First-principles data

1. gaseous RhF(CO)2, name: dicarbonylfluororhodium: ωB97X-D3(BJ) Rh–F interatomic distance 1.902 Å, shortest distance from the central rhodium atom to a ligand carbon atom 1.816 Å, longest centre–ligand distance r_max(Rh–C) 1.853 Å, C–Rh–C interatomic angle 87 degrees, narrowest C–Rh–F angle 104 degrees, maximum bond angle θ(C-Rh-F) 169 degrees
2. transition state for conversion of RhF6 and HI into RhF5I and HF by homogeneous vapor-phase protonolysis, quartet path, step 2 of 2: ωB97X-D3(BJ) scissile Rh–F bond distance 2.51 Å, MBO of the Rh–F bond that breaks in the reaction 0.23, scissile H–I bond distance 4.08 Å, MBO of the H–I bond that breaks in the reaction 0.00, rhodium–iodine distance for the bond that the reaction forms 3.40 Å, Rh–I Mayer BO (bond made in the reaction) 0.22